Calculations on a pair made of a N atom occupying an O lattice site and a S atom occupying an O lattice site in monoclinic Ga2O3 (charge -1, on the O site with 4 Ga at 1.87 to 2.07 Å and the O site with 3 Ga at 1.84 to 1.94 Å, atom: Ga with 4 O at 1.96 to 2.08 Å, 1 N at 1.99 Å and 1 S at 2.31 Å, 2.0 Å from the defect) with r²SCAN ΔSCF (remark: such values missed their lab check, which had only other elements) yield a Ga 2p XPS chemical shift vs. the equivalent site in the defect-free crystal of -0.82 eV, a Ga 2p XPS chemical shift vs. the mean of all gallium sites in the defect-free crystal of -0.87 eV, an initial-state Ga 2p binding-energy shift with respect to the corresponding site in the pristine crystal of -0.53 eV and a final-state term of the Ga 2p CLS (referenced to the equivalent site in the defect-free bulk) of -0.29 eV. Calculations on a Ga atom (neighbours O at 1.89, 1.91, 1.92, 1.98 and 1.99 Å; nearest metal Ga at 2.94 Å) in a-In-Ga-O (cation ratio In:Ga = 1:2) (defect-free quenched configuration #6) with r²SCAN ΔSCF (remark: not checked against measurements; a learned potential made the glass) yield an E_B(Ga 2p) − ⟨E_B(Ga 2p, defect-free film)⟩ of -0.53 eV. Calculations on a Ga atom (neighbours O at 1.89, 1.90, 1.94, 2.03, 2.14 and 2.35 Å; nearest metal Ga at 2.84 Å; 2.49 Å from the defect) at interstitial H (charge +1; as a hydroxyl; nearest metals Ga at 2.3 Å, Ga at 2.5 Å, Ga at 2.5 Å, Ga at 2.7 Å and Ga at 3.2 Å) in a-In-Ga-O (cation ratio In:Ga = 1:5) with r²SCAN ΔSCF (remark: not checked against measurements; a learned potential made the glass; without the cell's charged background, about 0.2 eV higher per unit of positive charge) yield an E_B(Ga 2p) − ⟨E_B(Ga 2p, defect-free film)⟩ of 0.25 eV. With LAK ΔSCF on r²SCAN geometries, we obtain for a Ga atom (with a share of the trapped electrons; neighbours O at 1.85, 1.87 and 1.96 Å; nearest metal Zn at 2.64 Å; 1.7 Å from the defect) at an O vacancy (charge 0; the missing O was bonded to 2 Ga and 1 Zn; nearest metals Zn at 1.6 Å, Ga at 1.7 Å, Ga at 1.7 Å, Ga at 3.2 Å and Ga at 3.7 Å) in a-Ga-Zn-O (cation ratio Ga:Zn = 5:1) (remark: not checked against measurements; a learned potential made the glass) an E_B(Ga 2p) − ⟨E_B(Ga 2p, defect-free film)⟩ of 0.04 eV. Calculations on the nearest metal to an H on metal at an O vacancy holding one H (charge -1; with two electrons trapped on metals) in amorphous InGaZnO4 with HSE06 ΔSCF on r²SCAN geometries (remark: not checked against measurements; a learned potential made the glass; without the cell's charged background, about 0.2 eV higher per unit of positive charge; most sites may ionize in a larger cell; some sites aren't minima in HSE06; some sites include a lasting rearrangement of the glass; most sites are probably less stable than at charge +1) yield a Ga 2p binding energy minus its mean value in the defect-free film (averaged over 24 Ga sites) of -0.21 eV, a lower end of the range of Ga 2p binding-energy shifts ΔE_b at 24 Ga sites (zero at the Ga mean of the film without defects) of -0.67 eV, a Ga 2p core-level binding energy shift relative to the Ga average in the defect-free film (maximum over 24 sites where the atom is Ga) of 0.20 eV, a mean Ga 2p binding-energy shift of the 13 sites coordinated by 3 O and 1 H, referenced to the mean for Ga in the defect-free film of -0.18 eV and a mean Ga 2p binding-energy shift of the 10 sites coordinated by 4 O and 1 H, referenced to the mean for Ga in the defect-free film of -0.24 eV.